DFT results

| crystal | case | functional | remark | result |
|---|---|---|---|---|
| pair of neutral Li and Y atoms in vacuum | most stable electronic state found, E = 0 for the dissociated atoms | scalar-relativistic CCSD(T) | not checked against measurements | V(r = 0.35 Å) 753.9 eV; V(r = 0.4 Å) 548.4 eV; V(r = 0.45 Å) 403.2 eV; V(r = 0.5 Å) 301.3 eV; V(r = 0.6 Å) 176.9 eV; V(r = 0.7 Å) 111.2 eV |
| pair of neutral Li and Si atoms in vacuum | most stable electronic state found, E = 0 for the dissociated atoms | scalar-relativistic r²SCAN | not checked against measurements | V(r = 0.25 Å) 697.3 eV; V(r = 0.3 Å) 500.1 eV; V(r = 0.35 Å) 370.4 eV; V(r = 0.4 Å) 276.4 eV; V(r = 0.45 Å) 207.1 eV; V(r = 0.5 Å) 156.1 eV |
| pair of neutral P and K atoms in vacuum | most stable electronic state found, E = 0 for the dissociated atoms | scalar-relativistic Hartree-Fock | not checked against measurements | V(r = 1 Å) 87.76 eV; V(r = 1.1 Å) 57.76 eV; V(r = 1.2 Å) 38.46 eV; V(r = 1.3 Å) 26.18 eV; V(r = 1.4 Å) 18.34 eV; V(r = 1.5 Å) 13.27 eV |
| an isolated pair of neutral Zr and Cs atoms | lowest electronic state found, relative to the separate atoms | scalar-relativistic r²SCAN | not checked against measurements | V(r = 0.8 Å) 639.3 eV; V(r = 0.9 Å) 412.5 eV; V(r = 1 Å) 276.9 eV |
| pair of neutral Cl and Cd atoms in vacuum | most stable electronic state found, E = 0 for the dissociated atoms | scalar-relativistic ωB97M-V | not checked against measurements | V(r = 0.7 Å) 521.4 eV; V(r = 0.8 Å) 310.1 eV; V(r = 0.9 Å) 189.6 eV; V(r = 1 Å) 120.1 eV; V(r = 1.1 Å) 78.34 eV; V(r = 1.2 Å) 51.80 eV |
| pair of neutral Ta and Re atoms in vacuum | most stable electronic state found, E = 0 for the dissociated atoms | scalar-relativistic r²SCAN | not checked against measurements | V(r = 0.45 Å) 7239.3 eV; V(r = 0.5 Å) 5085.7 eV; V(r = 0.6 Å) 2570.9 eV; V(r = 0.7 Å) 1381.9 eV; V(r = 0.8 Å) 777.4 eV; V(r = 0.9 Å) 447.9 eV |
| pair of neutral Br and Ta atoms in vacuum | most stable electronic state found, E = 0 for the dissociated atoms | scalar-relativistic r²SCAN | not checked against measurements | V(r = 0.8 Å) 519.9 eV; V(r = 0.9 Å) 321.3 eV; V(r = 1 Å) 203.0 eV |
| pair of neutral Al and Tc atoms in vacuum | most stable electronic state found, E = 0 for the dissociated atoms | scalar-relativistic Hartree-Fock | not checked against measurements | V(r = 1.1 Å) 67.54 eV; V(r = 1.2 Å) 44.36 eV; V(r = 1.3 Å) 29.36 eV; V(r = 1.4 Å) 19.28 eV; V(r = 1.5 Å) 12.79 eV; V(r = 1.6 Å) 8.539 eV |
| pair of neutral Mn and Nb atoms in vacuum | most stable electronic state found, E = 0 for the dissociated atoms | scalar-relativistic PBE0 | not checked against measurements | V(r = 1.2 Å) 29.78 eV; V(r = 1.3 Å) 15.70 eV; V(r = 1.4 Å) 7.615 eV; V(r = 1.5 Å) 3.272 eV; V(r = 1.6 Å) 1.027 eV; V(r = 1.8 Å) -0.758 eV |
| pair of neutral F and Fe atoms in vacuum | most stable electronic state found, E = 0 for the dissociated atoms | scalar-relativistic Hartree-Fock | not checked against measurements | V(r = 0.4 Å) 945.4 eV; V(r = 0.45 Å) 655.5 eV; V(r = 0.5 Å) 461.4 eV; V(r = 0.6 Å) 242.1 eV; V(r = 0.7 Å) 138.0 eV; V(r = 0.8 Å) 84.75 eV |
| pair of neutral P and Ta atoms in vacuum | most stable electronic state found, E = 0 for the dissociated atoms | scalar-relativistic Hartree-Fock | not checked against measurements | V(r = 0.6 Å) 839.8 eV; V(r = 0.7 Å) 496.1 eV; V(r = 0.8 Å) 310.1 eV |
| pair of neutral F and Ta atoms in vacuum | most stable electronic state found, E = 0 for the dissociated atoms | scalar-relativistic PBE0 | not checked against measurements; lacks spin-orbit coupling, which matters here | V(r = 0.8 Å) 161.9 eV; V(r = 0.9 Å) 93.78 eV; V(r = 1 Å) 54.06 eV; V(r = 1.1 Å) 30.06 eV; V(r = 1.2 Å) 15.09 eV; V(r = 1.3 Å) 5.729 eV |
| pair of neutral Ar and Ga atoms in vacuum | most stable electronic state found, E = 0 for the dissociated atoms | scalar-relativistic LDA | not checked against measurements | V(r = 3 Å) -0.100 eV; V(r = 3.25 Å) -0.095 eV |
| pair of neutral Zr and Pb atoms in vacuum | most stable electronic state found, E = 0 for the dissociated atoms | scalar-relativistic PBE0 | not checked against measurements; lacks spin-orbit coupling, which matters here | V(r = 1.1 Å) 188.4 eV; V(r = 1.2 Å) 125.7 eV; V(r = 1.3 Å) 84.89 eV; V(r = 1.4 Å) 57.68 eV; V(r = 1.5 Å) 39.14 eV; V(r = 1.6 Å) 26.13 eV |
| an isolated pair of neutral Li and C atoms | lowest electronic state found, relative to the separate atoms | scalar-relativistic LDA | not checked against measurements | V(r = 0.25 Å) 339.7 eV; V(r = 0.3 Å) 228.8 eV; V(r = 0.35 Å) 158.1 eV; V(r = 0.4 Å) 111.7 eV; V(r = 0.45 Å) 80.61 eV; V(r = 0.5 Å) 59.49 eV |
| pair of neutral Sc and Bi atoms in vacuum | most stable electronic state found, E = 0 for the dissociated atoms | scalar-relativistic PBE0 | not checked against measurements; lacks spin-orbit coupling, which matters here | V(r = 1.8 Å) 8.291 eV; V(r = 2 Å) 2.401 eV; V(r = 2.2 Å) -0.366 eV; V(r = 2.4 Å) -1.401 eV |
| pair of neutral Sr and Bi atoms in vacuum | most stable electronic state found, E = 0 for the dissociated atoms | scalar-relativistic r²SCAN | not checked against measurements; lacks spin-orbit coupling, which matters here | V(r = 1.1 Å) 196.9 eV; V(r = 1.2 Å) 134.1 eV; V(r = 1.3 Å) 92.84 eV; V(r = 1.4 Å) 64.55 eV; V(r = 1.5 Å) 44.99 eV; V(r = 1.6 Å) 31.39 eV |
| an isolated pair of neutral Ge and W atoms | lowest electronic state found, relative to the separate atoms | scalar-relativistic Hartree-Fock | not checked against measurements; lacks spin-orbit coupling, which matters here | V(r = 1.6 Å) 13.78 eV; V(r = 1.8 Å) 5.509 eV; V(r = 2 Å) 1.851 eV; V(r = 2.2 Å) 0.294 eV |
| an isolated pair of neutral B and Ar atoms | lowest electronic state found, relative to the separate atoms | scalar-relativistic Hartree-Fock | not checked against measurements | V(r = 0.7 Å) 116.6 eV; V(r = 0.8 Å) 75.78 eV; V(r = 0.9 Å) 48.25 eV; V(r = 1 Å) 30.77 eV; V(r = 1.1 Å) 19.91 eV; V(r = 1.2 Å) 13.20 eV |
| an isolated pair of neutral C and Xe atoms | lowest electronic state found, relative to the separate atoms | scalar-relativistic Hartree-Fock | not checked against measurements | V(r = 0.45 Å) 952.0 eV; V(r = 0.5 Å) 715.0 eV; V(r = 0.6 Å) 417.2 eV; V(r = 0.7 Å) 256.6 eV; V(r = 0.8 Å) 167.0 eV; V(r = 0.9 Å) 112.3 eV |
| pair of neutral Ga and Hf atoms in vacuum | most stable electronic state found, E = 0 for the dissociated atoms | scalar-relativistic r²SCAN | not checked against measurements | V(r = 0.35 Å) 7838.1 eV; V(r = 0.4 Å) 5279.6 eV; V(r = 0.45 Å) 3688.9 eV; V(r = 0.5 Å) 2647.5 eV; V(r = 0.6 Å) 1415.5 eV; V(r = 0.7 Å) 771.2 eV |
| pair of neutral Si and Sn atoms in vacuum | most stable electronic state found, E = 0 for the dissociated atoms | scalar-relativistic Hartree-Fock | not checked against measurements; the basis may hold a barely bound electron too tightly | V(r = 0.45 Å) 1779.0 eV |
| pair of neutral Mo and Rh atoms in vacuum | most stable electronic state found, E = 0 for the dissociated atoms | scalar-relativistic LDA | not checked against measurements | V(r = 0.7 Å) 909.0 eV; V(r = 0.8 Å) 529.1 eV; V(r = 0.9 Å) 307.5 eV; V(r = 1 Å) 181.3 eV; V(r = 1.1 Å) 107.3 eV; V(r = 1.2 Å) 62.57 eV |
| pair of neutral P and Pt atoms in vacuum | most stable electronic state found, E = 0 for the dissociated atoms | scalar-relativistic CCSD(T) | not checked against measurements; lacks spin-orbit coupling, which matters here | V(r = 1 Å) 124.7 eV; V(r = 1.1 Å) 76.06 eV; V(r = 1.2 Å) 45.73 eV; V(r = 1.3 Å) 26.58 eV; V(r = 1.4 Å) 14.47 eV; V(r = 1.5 Å) 6.768 eV |